Computed values

compound & symmetry & system & theory & remark & result \\
\hline
trigonal NaMgAuF$_6$ & P312, trigonal & - & SevenNet-l3i5 (machine-learned potential) & without LO-TO splitting & ω$_{max}$(Γ) 410 cm^-1 \\
orthorhombic BeCd$_2$O$_3$ & Imm2, orthorhombic & in the BeMg$_2$O$_3$ lattice & r2SCAN meta-GGA & - & calculated energy band gap 1.20 eV \\
monoclinic W$_7$Ag & C2/m, monoclinic & - & HSE06 hybrid DFT & - & formation energy 0.35 eV atom⁻¹ \\
tetragonal Na$_3$H$_2$At & I4/mmm, tetragonal & - & r2SCAN meta-GGA & - & hole effective mass (harmonic mean over directions) 1.099 m_e \\
Pb4SSe2Te & R3m & at 2 GPa & DFT (PBEsol) & - & average volume per atom 27.9 A^3/atom \\
tetragonal Y$_3$OsZn$_2$ & P4/mmm, tetragonal & - & DFT-LDA & doubtful: it includes the strain energy of another functional's geometry & formation energy -0.30 eV atom⁻¹ \\
tetragonal Mg$_2$GeSiN$_4$ & I-4, tetragonal & - & optB88-vdW & doubtful & hole effective mass (harmonic mean over directions) 1.323 m_e \\
Sc2GaN3 & P21/m & - & r2SCAN meta-GGA & - & shear modulus (VRH average) 123.6 GPa; Hill-averaged Young's modulus 311.2 GPa; Poisson's ratio ν$_H$ in the Hill approximation 0.259; longitudinal wave speed c$_L$ in a polycrystal 8.581 km/s; v$_t$ (polycrystal) 4.896 km/s \\